Computed values

At the LDA level, HfVSe4 (space group P2/m) shows a net moment of 0.18 μB/atom.